DFT results

Calculations on ZrHfPt [P4/nmm] with PET-OMat-S (machine-learned potential) yield a volume of 19.8 Å³/atom.
Calculations on Sc6Al2CN [Fm-3m] with r2SCAN+rVV10 yield a volume of 17.6 Å³/atom.